Simulation summary

r2SCAN meta-GGA predicts that the Ca-Ga-Al compound Ca2Ga3Al2 (space group C2/m, #12) has a states at the Fermi level per eV per atom of its element (Ca 3d) of 0.26, a states at the Fermi level per eV per atom of its element (Ga 4s) of 0.064, a states at the Fermi level per eV per atom of its element (Ga 4p) of 0.21 and a states at the Fermi level per eV per atom of its element (Al 3p) of 0.19. r²SCAN+U+rVV10 gives Mn(NH2SO3)2·4H2O (space group P2_1/c, #14) a mean Bader charge (N) of -1.35 e, a mean Bader charge (H) of 0.58 e, a mean Bader charge (Mn) of 1.63 e, a mean Bader charge (S) of 3.87 e and a mean Bader charge (O) of -1.36 e. r2SCAN meta-GGA predicts that the Y-Pt-Ga compound Y2Pt2Ga (space group C2/c, #15) has a mean Bader charge (Y) of 1.71 e, a mean Bader charge (Pt) of -1.61 e and a mean Bader charge (Ga) of -0.20 e. r²SCAN with spin–orbit coupling gives C8H12O4S (space group P2_1, #4) a r2SCAN gap with the coupling of 4.19 eV. r2SCAN meta-GGA predicts that La2YPt4Ge3 (lanthanum yttrium platinum germanide) (space group P-4m2, #115) has a nearest neighbours (Pt–Ge) of 2.48 Å, a nearest neighbours (Y–Pt) of 2.79 Å and a nearest neighbours (La–Ge) of 3.28 Å. r2SCAN meta-GGA predicts that Ce2N2Se (space group P6_3/mmc, #194) has an electron density of states mass of 3.9 m_e, an effective density of conduction states at 300 K of 1.9e+20 per cm³, a distance to the next conduction band of 0.00 eV, a hole mass of 1.4 m_e, a hole density of states mass of 3.9 m_e and an effective density of valence states at 300 K of 1.9e+20 per cm³. r²SCAN+rVV10 predicts that RbPt2Se3 (space group R-3m) has a shear modulus of 16.9 GPa, a Young's modulus of 43.4 GPa, a Poisson ratio of 0.28, a density of 7.52 g/cm³, a hydrostatic bulk modulus of 29.5 GPa and a universal anisotropy index of 1.6. r²SCAN+U+rVV10 gives TlMo2O2Cl7 (space group Pmmn) a mean Bader charge (Tl) of 0.81 e, a mean Bader charge (Mo) of 2.26 e, a mean Bader charge (O) of -0.71 e and a mean Bader charge (Cl) of -0.56 e.